First-principles data

Task: estimate the LAK on r²SCAN geometries result for a Zn atom (neighbours O at 1.95, 1.95, 1.98 and 2.00 Å; nearest metal Zn at 2.93 Å; 4.25 Å from the defect) at an O vacancy (charge +1; the missing O was bonded to 2 Ga and 2 Zn; nearest metals Ga at 1.6 Å, Zn at 1.9 Å, Zn at 2.4 Å, Ga at 2.4 Å and Zn at 3.5 Å) in amorphous InGaZnO4 (remark: a learned potential made the glass; this form is never the stable one in HSE06).
Answer: net s spin on the atom (in its PAW sphere) 0.002 electrons, net p spin on the atom (in its PAW sphere) 0.004 electrons and net d spin on the atom (in its PAW sphere) 0.003 electrons